DFT results

* Na4P2Se6 (P-1): r2SCAN+rVV10 volume 26.0 Å³ per atom
* AlTaWO6 (No. 65): r2SCAN+rVV10 volume 10.5 Å³ per atom
* Ti3CO2 (Fddd): r2SCAN volume 9.9 Å³ per atom
* BaLaWReN6 (No. 146): r2SCAN volume 13.6 Å³ per atom
* Lu4Hf2C4O (No. 164): r2SCAN volume 15.0 Å³ per atom
* TmLuO2(O2) (No. 11): r2SCAN volume 12.2 Å³ per atom
* RbSeS (P-1): r2SCAN+rVV10 volume 31.7 Å³ per atom
* W7ReSi4 (No. 5): r2SCAN volume 14.3 Å³ per atom